When the (106) surface of Hf3AlGe5 (Amm2) is calculated with DFT (r2SCAN), the surface energy is 1.37 J/m2.

We ran RPBE on the (11-2) surface of In3Sn (C2/m) and found that its surface energy is 0.22 J/m2.

We ran DFT (r2SCAN) on the (100) surface of Dy2Au3Ga5 (Cmc21) and found that its surface energy is 1.20 J/m2.

When a (10-14)-oriented GeAs4Te7 surface (P-3m1, trigonal) is calculated with r2SCAN+rVV10, the surface energy is 0.37 J/m2.

We ran r2SCAN+rVV10 on a (031)-oriented CoEr6Te2 surface (Amm2, orthorhombic) and found that its surface energy is 1.03 J/m2.

When a (130)-oriented Hf4N5 surface (I4/m, tetragonal) is calculated with DFT (r2SCAN), the surface energy is 1.39 J/m2.

When a (131)-oriented Au3Ca2As surface (Cmce, orthorhombic) is calculated with DFT (r2SCAN), the surface energy is 0.79 J/m2.

When a (21-31)-oriented InAsO3 surface (R3m, rhombohedral) is calculated with DFT (r2SCAN), the surface energy is 0.87 J/m2.